Relaxed structures from a DFT study of the aqueous equilibrium [Fe(C2H8N2)2(H2O)2]³⁺ + C2H8N2 ⇌ [Fe(C2H8N2)3]³⁺ + 2 H2O; ligand, in any protonation state: ethylenediamine

They can include metastable forms and fragments. Learned potentials proposed many of the starting structures.

A dissolved species (6 C, 1 Fe, 26 H, 6 N and 1 O atoms, charge +3, sextet), relaxed in B3LYP-D4 in a continuum of water:
40
pbc="F F F"
Fe 0.281 -0.348 -0.063
N 1.498 1.508 0.08
C 0.842 2.592 -0.683
C 0.343 2.013 -1.996
N -0.51 0.843 -1.695
H 1.66 1.797 1.048
H 2.427 1.322 -0.309
H 1.527 3.434 -0.866
H -0.004 2.963 -0.087
H 1.191 1.667 -2.605
H -0.207 2.772 -2.575
H -0.64 0.256 -2.523
H -1.447 1.15 -1.417
N -3.394 -0.653 0.105
C -3.335 0.021 1.433
C -2.193 1.014 1.562
N -0.852 0.383 1.671
H -3.532 0.029 -0.652
H -4.181 -1.312 0.065
H -4.285 0.551 1.579
H -3.258 -0.768 2.196
H -2.189 1.716 0.714
H -2.39 1.602 2.471
H -0.908 -0.403 2.328
H -0.229 1.056 2.125
N 1.738 -1.229 -1.439
C 2.568 -2.218 -0.716
C 2.935 -1.642 0.642
N 1.692 -1.241 1.339
H 2.33 -0.497 -1.844
H 1.252 -1.669 -2.225
H 3.474 -2.477 -1.284
H 1.97 -3.133 -0.589
H 3.558 -0.743 0.517
H 3.508 -2.373 1.232
H 1.226 -2.066 1.73
H 1.903 -0.628 2.13
O -0.968 -1.767 -0.259
H -2.496 -1.187 -0.099
H -0.907 -2.334 -1.043

A dissolved species (6 C, 1 Fe, 28 H, 6 N and 2 O atoms, charge +3, sextet), relaxed in B3LYP-D4 in a continuum of water:
43
pbc="F F F"
Fe 0.062 0.279 0.157
N -2.013 1.083 -0.097
C -2.807 0.731 -1.295
C -3.364 -0.682 -1.269
N -2.307 -1.733 -1.25
H -1.932 2.103 -0.071
H -2.541 0.839 0.746
H -3.674 1.405 -1.386
H -2.178 0.878 -2.184
H -3.974 -0.837 -2.167
H -3.998 -0.844 -0.385
H -1.815 -1.771 -0.319
H -2.701 -2.658 -1.455
N -0.003 1.364 2.104
C 0.164 2.821 1.913
C 1.212 3.065 0.837
N 0.868 2.277 -0.367
H 0.74 1.004 2.71
H -0.878 1.165 2.596
H -0.805 3.239 1.599
H 0.454 3.324 2.848
H 2.199 2.735 1.193
H 1.284 4.14 0.61
H 0.161 2.769 -0.921
H 1.682 2.18 -0.979
N 2.145 -0.295 0.734
C 2.937 -1.196 -0.133
C 2.526 -2.654 -0.039
N 1.136 -2.907 -0.514
H 2.667 0.579 0.831
H 2.107 -0.684 1.682
H 2.857 -0.841 -1.17
H 4 -1.154 0.152
H 2.586 -3.019 0.996
H 3.205 -3.254 -0.658
H 0.956 -2.447 -1.419
H 0.959 -3.913 -0.615
O -0.637 -1.394 0.882
O 0.186 -0.391 -1.618
H -1.555 -1.526 -1.928
H -0.832 -1.466 1.827
H 0.418 -2.5 0.147
H 0.505 0.187 -2.326

A dissolved species (6 C, 1 Fe, 24 H and 6 N atoms, charge +3, sextet), relaxed in B3LYP-D4 in a continuum of water:
37
pbc="F F F"
Fe 0.004 0.007 -0.011
N 0.598 1.912 -0.838
C 0.134 2.031 -2.24
C 0.336 0.69 -2.924
N -0.337 -0.351 -2.111
H 0.241 2.685 -0.268
H 1.621 1.976 -0.794
H -0.934 2.291 -2.22
H 0.674 2.827 -2.773
H -0.058 0.709 -3.951
H 1.407 0.441 -2.969
H -0.015 -1.287 -2.377
H -1.348 -0.339 -2.283
N 0.212 0.792 1.99
C -1.017 1.525 2.379
C -2.22 0.753 1.865
N -2.043 0.523 0.411
H 0.367 -0.002 2.62
H 1.039 1.39 2.077
H -1.074 1.658 3.469
H -0.977 2.521 1.912
H -2.281 -0.23 2.355
H -3.153 1.299 2.07
H -2.693 -0.191 0.07
H -2.261 1.378 -0.113
N 2.001 -0.792 0.083
C 1.987 -2.127 0.728
C 0.779 -2.893 0.216
N -0.428 -2.061 0.436
H 2.641 -0.157 0.57
H 2.351 -0.865 -0.878
H 2.916 -2.678 0.521
H 1.91 -1.975 1.815
H 0.871 -3.071 -0.866
H 0.69 -3.867 0.72
H -0.72 -2.111 1.419
H -1.22 -2.409 -0.113

A dissolved species (6 C, 1 Fe, 30 H, 6 N and 3 O atoms, charge +3, sextet), relaxed in B3LYP-D4 in a continuum of water:
46
pbc="F F F"
Fe 0.181 0.033 -0.304
N -0.58 3.811 -0.685
C -0.913 3.673 0.76
C 0.14 2.886 1.529
N -0.062 1.421 1.467
H -0.221 2.871 -1.108
H -1.391 4.135 -1.224
H -1.895 3.183 0.834
H -1.006 4.682 1.18
H 1.148 3.121 1.153
H 0.101 3.219 2.579
H -0.99 1.207 1.844
H 0.587 0.991 2.132
N 2 -2.817 -0.021
C 3.281 -2.146 0.337
C 3.079 -0.777 0.967
N 2.376 0.175 0.085
H 1.269 -2.655 0.704
H 1.557 -2.396 -0.878
H 3.81 -2.789 1.052
H 3.885 -2.076 -0.579
H 2.508 -0.869 1.902
H 4.081 -0.398 1.226
H 2.826 0.198 -0.835
H 2.495 1.12 0.459
N -1.685 -2.775 -0.734
C -2.99 -2.067 -0.856
C -3.002 -0.715 -0.162
N -2.008 0.233 -0.704
H -1.257 -2.625 0.206
H -0.953 -2.37 -1.372
H -3.762 -2.702 -0.402
H -3.213 -1.966 -1.928
H -4.021 -0.312 -0.274
H -2.811 -0.838 0.914
H -2.109 0.3 -1.721
H -2.228 1.17 -0.355
O 0.425 -1.357 -1.69
O -0.095 -1.407 1.025
O 0.425 1.562 -1.526
H 0.621 -1.013 -2.573
H 0.212 1.351 -2.447
H -0.333 -1.176 1.933
H 0.165 4.504 -0.821
H 2.132 -3.823 -0.17
H -1.781 -3.777 -0.924

A dissolved species (6 C, 1 Fe, 28 H, 6 N and 2 O atoms, charge +3, sextet), relaxed in B3LYP-D4 in a continuum of water:
43
pbc="F F F"
Fe 0.114 -0.251 -0.203
N -2.621 1.5 0.951
C -3.54 0.875 -0.042
C -2.851 0.455 -1.329
N -1.871 -0.64 -1.157
H -2.054 2.244 0.522
H -1.929 0.794 1.34
H -4.015 0.015 0.453
H -4.32 1.608 -0.283
H -3.65 0.138 -2.018
H -2.339 1.313 -1.788
H -1.678 -1.03 -2.083
H -2.309 -1.406 -0.636
N 0.855 2.211 2.097
C 2.274 1.774 2.227
C 2.481 0.294 1.958
N 2.212 -0.105 0.558
H 0.739 3.175 2.429
H 0.225 1.606 2.641
H 2.6 1.996 3.251
H 2.866 2.39 1.534
H 3.53 0.076 2.215
H 1.846 -0.309 2.621
H 2.637 -1.023 0.41
H 2.719 0.524 -0.074
N 0.352 -2.458 -0.302
C 0.681 -2.904 -1.675
C 1.645 -1.909 -2.303
N 1.082 -0.546 -2.181
H -0.495 -2.924 0.033
H 1.094 -2.737 0.346
H -0.254 -2.941 -2.254
H 1.117 -3.914 -1.679
H 2.608 -1.929 -1.771
H 1.839 -2.176 -3.354
H 1.81 0.157 -2.33
H 0.389 -0.385 -2.917
O -0.667 -0.261 1.556
O -0.013 1.661 -0.396
H -3.149 1.907 1.731
H 0.519 2.155 1.09
H -0.882 -1.108 1.974
H 0.403 2.086 -1.16

A dissolved species (6 C, 1 Fe, 26 H, 6 N and 1 O atoms, charge +3, sextet), relaxed in B3LYP-D4 in a continuum of water:
40
pbc="F F F"
Fe 0.282 0.161 -0.27
N -0.722 1.335 1.252
C -2.155 1.53 0.94
C -2.284 1.825 -0.545
N -1.612 0.743 -1.296
H -0.243 2.24 1.305
H -0.606 0.903 2.172
H -2.591 2.343 1.54
H -2.683 0.597 1.189
H -1.779 2.773 -0.786
H -3.343 1.923 -0.83
H -2.23 -0.071 -1.355
H -1.446 1.031 -2.264
N 0.915 -0.686 -2.178
C 1.379 0.38 -3.096
C 2.106 1.445 -2.291
N 1.215 1.908 -1.204
H 1.687 -1.325 -1.962
H 0.189 -1.254 -2.623
H 0.494 0.815 -3.585
H 2.034 -0.026 -3.882
H 2.412 2.277 -2.943
H 3.011 1.021 -1.83
H 0.506 2.547 -1.574
H 1.743 2.441 -0.507
N -0.549 -1.808 0.225
C -0.986 -2.198 1.591
C 0.151 -2.636 2.498
N 1.011 -1.513 2.966
H 0.132 -2.497 -0.113
H -1.354 -1.916 -0.399
H -1.674 -3.054 1.517
H -1.549 -1.367 2.04
H -0.269 -3.124 3.387
H 0.805 -3.357 1.987
H 1.775 -1.861 3.558
H 0.474 -0.842 3.53
O 1.832 -0.211 0.762
H 2.484 0.488 0.925
H 1.437 -0.979 2.147

A dissolved species (6 C, 1 Fe, 30 H, 6 N and 3 O atoms, charge +3, sextet), relaxed in B3LYP-D4 in a continuum of water:
46
pbc="F F F"
Fe -0.136 0.051 -0.341
N 0.526 3.82 -0.479
C -0.241 3.95 0.789
C -0.044 2.775 1.732
N -0.736 1.539 1.299
H 0.348 4.62 -1.096
H 1.537 3.799 -0.298
H -1.302 4.063 0.522
H 0.086 4.872 1.289
H 1.028 2.563 1.865
H -0.431 3.092 2.714
H -1.717 1.775 1.12
H -0.771 0.912 2.106
N 2.061 -2.585 -0.147
C 3.256 -1.741 0.13
C 2.909 -0.414 0.783
N 2.047 0.449 -0.05
H 2.324 -3.558 -0.337
H 1.385 -2.55 0.638
H 3.918 -2.303 0.802
H 3.78 -1.59 -0.825
H 2.406 -0.584 1.745
H 3.866 0.091 0.994
H 2.439 0.526 -0.993
H 2.091 1.397 0.328
N -1.561 -3.042 -0.545
C -2.971 -2.574 -0.66
C -3.177 -1.177 -0.097
N -2.339 -0.154 -0.754
H -1.138 -2.76 0.366
H -0.932 -2.567 -1.24
H -3.608 -3.278 -0.11
H -3.246 -2.617 -1.724
H -4.247 -0.942 -0.221
H -2.958 -1.165 0.98
H -2.409 -0.247 -1.772
H -2.73 0.769 -0.552
O 0.241 -1.34 -1.699
O -0.15 -1.343 1.042
O -0.172 1.568 -1.6
H 0.305 -1.019 -2.61
H 0.282 1.389 -2.436
H -0.086 -1.109 1.978
H 0.261 2.906 -1.014
H 1.494 -2.212 -0.957
H -1.491 -4.057 -0.667

A dissolved species (6 C, 1 Fe, 24 H and 6 N atoms, charge +3, doublet), relaxed in B3LYP-D4 in a continuum of water:
37
pbc="F F F"
Fe -0.007 0 0.008
N 1.194 1.39 -0.812
C 0.412 2.273 -1.72
C -0.612 1.406 -2.425
N -1.324 0.623 -1.379
H 1.646 1.952 -0.082
H 1.964 0.956 -1.33
H 1.073 2.781 -2.436
H -0.087 3.037 -1.107
H -1.32 2.012 -3.009
H -0.12 0.698 -3.107
H -2.063 1.2 -0.965
H -1.811 -0.171 -1.808
N 0.71 -1.429 -1.211
C 1.654 -2.311 -0.471
C 2.434 -1.438 0.491
N 1.446 -0.627 1.252
H 1.182 -1.023 -2.025
H -0.057 -1.988 -1.599
H 1.064 -3.057 0.079
H 2.319 -2.842 -1.167
H 3.094 -0.749 -0.055
H 3.052 -2.041 1.172
H 1.068 -1.185 2.024
H 1.915 0.167 1.7
N -1.309 -1.277 0.864
C -1.819 -0.707 2.139
C -2.013 0.78 1.93
N -0.763 1.318 1.331
H -0.916 -2.208 1.033
H -2.092 -1.426 0.22
H -2.755 -1.197 2.441
H -1.067 -0.892 2.92
H -2.837 0.967 1.227
H -2.246 1.292 2.875
H -0.069 1.472 2.071
H -0.941 2.244 0.931

A dissolved species (6 C, 1 Fe, 26 H, 6 N and 1 O atoms, charge +3, doublet), relaxed in B3LYP-D4 in a continuum of water:
40
pbc="F F F"
Fe 0.023 0.147 -0.414
N -0.981 1.237 0.961
C -2.415 0.864 0.965
C -2.836 0.673 -0.479
N -1.85 -0.236 -1.123
H -0.886 2.229 0.721
H -0.584 1.153 1.9
H -3.027 1.632 1.46
H -2.524 -0.076 1.525
H -2.812 1.634 -1.014
H -3.854 0.266 -0.553
H -2.11 -1.207 -0.924
H -1.916 -0.152 -2.141
N 0.871 -0.906 -1.904
C 0.863 -0.129 -3.17
C 1.105 1.324 -2.815
N 0.167 1.677 -1.719
H 1.836 -1.11 -1.627
H 0.424 -1.816 -2.049
H -0.125 -0.251 -3.639
H 1.623 -0.505 -3.871
H 0.963 1.981 -3.685
H 2.131 1.464 -2.444
H -0.743 1.928 -2.117
H 0.495 2.516 -1.232
N -0.038 -1.544 0.766
C 0.029 -1.612 2.253
C 1.432 -1.51 2.828
N 1.983 -0.129 2.808
H 0.717 -2.137 0.405
H -0.889 -2.046 0.499
H -0.367 -2.589 2.567
H -0.63 -0.849 2.691
H 1.412 -1.852 3.87
H 2.13 -2.15 2.269
H 2.949 -0.113 3.155
H 1.436 0.5 3.409
O 1.653 0.633 0.339
H 2.384 0.798 -0.273
H 1.961 0.263 1.802

A dissolved species (6 C, 1 Fe, 24 H and 6 N atoms, charge +3, doublet), relaxed in B3LYP-D4 in a continuum of water:
37
pbc="F F F"
Fe -0.001 0 -0.002
N -0.059 0.545 -1.943
C -1.069 -0.261 -2.679
C -2.252 -0.471 -1.756
N -1.727 -0.94 -0.447
H -0.314 1.537 -1.992
H 0.849 0.479 -2.414
H -1.37 0.243 -3.609
H -0.608 -1.223 -2.945
H -2.964 -1.197 -2.176
H -2.787 0.475 -1.589
H -2.446 -0.834 0.275
H -1.542 -1.948 -0.495
N 1.782 0.885 0.321
C 2.866 -0.131 0.366
C 2.552 -1.186 -0.675
N 1.133 -1.593 -0.494
H 1.807 1.459 1.169
H 1.96 1.539 -0.449
H 2.879 -0.571 1.374
H 3.846 0.333 0.183
H 3.222 -2.053 -0.583
H 2.661 -0.775 -1.688
H 0.806 -2.088 -1.329
H 1.069 -2.279 0.266
N -1.045 1.613 0.608
C -1.571 1.404 1.983
C -0.521 0.647 2.77
N -0.088 -0.513 1.946
H -0.418 2.424 0.603
H -1.813 1.867 -0.021
H -2.498 0.818 1.907
H -1.813 2.365 2.459
H -0.912 0.312 3.741
H 0.359 1.279 2.955
H 0.792 -0.889 2.311
H -0.767 -1.274 2.048

A dissolved species (6 C, 1 Fe, 26 H, 6 N and 1 O atoms, charge +3, doublet), relaxed in B3LYP-D4 in a continuum of water:
40
pbc="F F F"
Fe 0.267 -0.262 -0.132
N -0.774 -1.959 -0.562
C -1.936 -1.641 -1.436
C -1.513 -0.535 -2.386
N -0.89 0.542 -1.576
H -1.094 -2.433 0.288
H -0.171 -2.643 -1.029
H -2.271 -2.534 -1.984
H -2.765 -1.305 -0.798
H -2.37 -0.156 -2.962
H -0.76 -0.905 -3.097
H -1.615 1.139 -1.169
H -0.328 1.157 -2.169
N -1.165 0.136 1.284
C -1.124 1.304 2.204
C -1.522 2.617 1.54
N -0.362 3.332 0.937
H -2.092 0.131 0.847
H -1.17 -0.699 1.878
H -1.838 1.116 3.02
H -0.123 1.372 2.652
H -2.26 2.442 0.745
H -1.978 3.285 2.282
H 0.173 3.834 1.655
H -0.664 4.027 0.245
N 1.422 -1.212 1.212
C 2.429 -2.052 0.516
C 2.913 -1.271 -0.69
N 1.714 -0.8 -1.43
H 0.884 -1.782 1.872
H 1.892 -0.5 1.78
H 1.935 -2.983 0.201
H 3.261 -2.314 1.186
H 3.561 -1.883 -1.333
H 3.483 -0.387 -0.369
H 1.401 -1.528 -2.079
H 1.956 0.004 -2.016
O 1.117 1.374 0.095
H 0.311 2.618 0.484
H 2.065 1.354 0.291

A dissolved species with 12 outer waters (6 C, 1 Fe, 48 H, 6 N and 12 O atoms, charge +3, doublet), relaxed in B3LYP-D4 in a continuum of water:
73
pbc="F F F"
Fe -0.364 -0.066 -0.822
N 0.683 1.238 -1.935
C -0.245 2.05 -2.763
C -1.386 1.155 -3.206
N -1.907 0.466 -1.999
H 1.238 1.874 -1.347
H 1.339 0.745 -2.553
H 0.28 2.488 -3.625
H -0.627 2.873 -2.143
H -2.179 1.731 -3.705
H -1.027 0.389 -3.908
H -2.574 1.073 -1.516
H -2.426 -0.38 -2.276
N 0.093 -1.573 -2.062
C 1.092 -2.467 -1.43
C 2.059 -1.586 -0.659
N 1.26 -0.665 0.185
H 0.485 -1.21 -2.94
H -0.765 -2.084 -2.314
H 0.57 -3.152 -0.75
H 1.616 -3.069 -2.188
H 2.66 -0.981 -1.352
H 2.746 -2.185 -0.043
H 1.009 -1.136 1.059
H 1.842 0.139 0.476
N -1.502 -1.248 0.344
C -1.842 -0.552 1.609
C -2.028 0.92 1.303
N -0.851 1.359 0.515
H -1.055 -2.144 0.577
H -2.367 -1.495 -0.148
H -2.742 -0.984 2.067
H -1.004 -0.689 2.306
H -2.93 1.079 0.696
H -2.129 1.511 2.224
H -0.057 1.499 1.145
H -1.029 2.28 0.104
O 1.229 -1.74 3.245
H 1.197 -0.753 3.29
H 2.168 -1.966 3.313
O -0.552 4.419 0.904
H -0.632 5.379 1.006
H -0.507 4.057 1.826
O -0.265 -3.544 1.806
H 0.365 -4.149 1.388
H 0.278 -2.909 2.332
O 1.239 1.04 3.368
H 1.842 1.274 2.608
H 1.763 1.21 4.166
O -2.981 -3.986 1.838
H -2.001 -3.88 1.865
H -3.139 -4.933 1.973
O -4.126 -2.98 -0.432
H -3.715 -3.354 0.388
H -4.792 -2.348 -0.123
O -2.716 -2.315 -2.683
H -3.136 -2.694 -3.469
H -3.262 -2.612 -1.916
O 1.866 -0.385 -4.152
H 2.699 -0.87 -4.255
H 1.671 -0.036 -5.035
O -0.377 3.315 3.399
H -1.252 3.066 3.733
H 0.14 2.475 3.384
O 2.747 1.591 1.224
H 2.448 2.367 0.688
H 3.723 1.664 1.32
O 1.703 3.551 -0.336
H 2.257 4.3 -0.601
H 0.903 3.942 0.102
O 5.495 1.794 1.497
H 5.98 1.116 1
H 5.803 1.692 2.411
